DFT results

formula	space group	theory	least direct gap by evGW0 [eV]
NbNS	Pmmn	evGW0 from r²SCAN	1.09